{"formula": "monoclinic V2TiC3", "sg": "C2/m, #12", "xc": "r²SCAN", "shear modulus [GPa]": 219, "Young's modulus [GPa]": 530, "Poisson ratio": 0.21, "density [g/cm³]": 5.55, "hydrostatic bulk modulus [GPa]": 302, "universal anisotropy index": 0.04}
{"formula": "orthorhombic bismuth monosulfide", "sg": "Pnma, #62", "expt.": "BiS (phase not stated): density 7.7 g/cm³", "xc": "r2SCAN+rVV10", "shear modulus [GPa]": 15.4, "Young's modulus [GPa]": 39.2, "Poisson ratio": 0.27, "density [g/cm³]": 7.27, "hydrostatic bulk modulus [GPa]": 27.6, "universal anisotropy index": 2.7}
{"formula": "FeSb3(PO4)6", "sg": "R3", "xc": "r2SCAN+U", "shear modulus [GPa]": 48.6, "Young's modulus [GPa]": 119, "Poisson ratio": 0.22, "density [g/cm³]": 3.69, "hydrostatic bulk modulus [GPa]": 70.4, "universal anisotropy index": 0.48}
{"formula": "La3Fe2P2N3", "sg": "I4/mmm", "xc": "r²SCAN", "shear modulus [GPa]": 95.7, "Young's modulus [GPa]": 239, "Poisson ratio": 0.25, "density [g/cm³]": 6.83, "hydrostatic bulk modulus [GPa]": 157, "universal anisotropy index": 0.07}